compound & symmetry & method & remark & E_form [eV/atom] \\
\hline
Ga5As3Sb2 & Imm2 & LDA & doubtful: it includes the strain energy of another functional's geometry & -0.21 \\
VAg3Cu2 & P4/mmm & HSE06 & not the ground state; doubtful & 0.25 \\
Ti3Nb3Ir2 & Pmm2 & SevenNet-0 (machine-learned potential) & - & -0.52 \\
AlCuMg & I4mm & PET-MAD-S 1.6 (machine-learned potential) & - & -0.10 \\
MgNi & P4/mmm & LDA & - & -0.13 \\
IrNaO6Rb2 & Fm-3m & r2SCAN & - & -1.12 \\
Hf3P4Y4Zr & C2/m & HSE06 & - & -1.10 \\
CTa2Te2 & R-3m & HSE06+D3(BJ) & - & -0.61 \\